Simulation summary

HfS2 (P-3m1) with V on 4.17% of the Hf sites (6.2×10²⁰ cm⁻³), bulk layered crystal, periodic array of neutral dopants, at the undoped r2SCAN+rVV10 lattice, no spin-orbit coupling / LAK on r2SCAN+rVV10 geometries (remark: not checked against measurements) / second-lowest minority-spin V d conduction-band level, mean energy above the VBM 3.04 eV / lower band edge of the second-lowest V d minority-spin level in the CB above the VB edge 2.88 eV / E_top of the second-lowest minority-spin V-d resonance in the conduction band, relative to the valence-band maximum 3.25 eV / filling fraction of the second-lowest V d level in the conduction band for the minority spin 0.0 % / V-projected weight of the second-lowest minority-spin V d level in the conduction band 38 %